When FrCs8 [I4/mmm] is calculated with r²SCAN, the ΔHf is 0.00 eV atom⁻¹.
We ran r²SCAN on La2Pt3Ge [Fmmm] and found that its ΔHf is -1.15 eV atom⁻¹.
We ran r²SCAN+rVV10 on Ga2SnBi2 [P4/mbm] and found that its ΔHf is 0.21 eV atom⁻¹.
We ran r²SCAN+U on Cu3Ti2Ta2O12 [C2/m] and found that its ΔHf is -2.46 eV atom⁻¹.